Computed values

Task: estimate the PBEsol result for C1 K1 N1 O1 (space group R3m, rhombohedral).
Answer: formation energy -1.02 eV per atom

Task: estimate the HSE06 result for Ta2V3Re (space group R-3m).
Answer: formation energy -0.42 eV per atom

Q: What does HSE06 give for La1 Sr1 (space group P-6m2, hexagonal) (remark: doubtful: it includes the strain energy of another functional's geometry)?
A: The formation energy is 0.16 eV per atom.

Q: What does RPA@r2SCAN give for Al3 N2 P1 (space group P3m1, trigonal)?
A: The formation energy is -1.00 eV per atom.

Q: What does TPSS give for H1 Se2 Y1 (space group R3m, rhombohedral) (remark: doubtful: it includes the strain energy of another functional's geometry)?
A: The formation energy is -0.81 eV per atom.

Q: What does revTPSS give for Ir1 Mo1 O6 Ru1 (space group P3m1, trigonal) (remark: doubtful: it includes the strain energy of another functional's geometry)?
A: The formation energy is -0.95 eV per atom.

Task: estimate the optPBE-vdW result for C3 Hf1 Ti2 (space group P-3m1, trigonal).
Answer: formation energy -0.72 eV per atom

Q: What does LDA give for C1 Ir3 Sc1 (space group Pm-3m, cubic)?
A: The formation energy is -0.25 eV per atom.

Q: What does WC give for C1 N1 Ta1 V1 (space group P-3m1, trigonal)?
A: The formation energy is -0.69 eV per atom.

Task: estimate the PBEsol result for Ag3 Dy1 Ga2 (space group P6/mmm, hexagonal) (remark: doubtful).
Answer: formation energy -0.27 eV per atom

Task: estimate the r2SCAN+rVV10 result for As1 Rh1 Se1 (space group P2_13, cubic) (remark: doubtful: it includes the strain energy of another functional's geometry).
Answer: formation energy -0.68 eV per atom

Q: What does RPA@r2SCAN give for Au1 P2 Si1 (space group P-4m2, tetragonal)?
A: The formation energy is -0.02 eV per atom.

Q: What does r2SCAN give for Al2 Os1 Ti1 (space group F-43m, cubic)?
A: The formation energy is -0.61 eV per atom.

Task: estimate the SG4 result for SrZn2Ge2 (space group P-3m1).
Answer: formation energy -0.19 eV per atom

Task: estimate the PBEsol result for Mg3 N6 Nb2 Ta1 (space group C2/m, monoclinic).
Answer: formation energy -1.19 eV per atom

Q: What does r2SCAN+SOC give for Al1 In2 Ti3 (space group P4/mmm, tetragonal)?
A: The formation energy is -0.32 eV per atom.